Calculated properties

| Crystal | Symmetry | Case | Theory | Remark | Minimum eigenvalue of the elastic dipole tensor P(q = +1), electron chemical potential at the VBM (positive for a defect that expands the host) [eV] | Intermediate principal value of the elastic dipole tensor (positive = expansive) for charge state +1, Fermi level at the VBM [eV] | Largest principal value of the elastic dipole tensor in charge state +1 with the Fermi level at the VBM (positive for lattice expansion) [eV] |
|---|---|---|---|---|---|---|---|
| HfO<sub>2</sub> | Pca2<sub>1</sub> | Mg replacing Hf paired with C replacing O (Mg<sub>Hf</sub>–C<sub>O</sub>), in its lowest form at each charge | HSE06 hybrid DFT | the supercell may bias an open shell's anisotropy; not checked against measurements | -5.3 | 3.6 | 9.3 |